First-principles data

single Ta atom adsorbed on the Cu(111) surface at a biaxial tensile strain of 3%
functional: r2SCAN+rVV10
distance to the nearest Cu atom (at the easiest hop's saddle): 2.43 Å
height above the clean surface's outermost atom (at the easiest hop's saddle): 1.81 Å
Bader charge (at the easiest hop's saddle): 0.62 e
magnitude of its Hirshfeld spin moment (at the easiest hop's saddle): 2.07 μB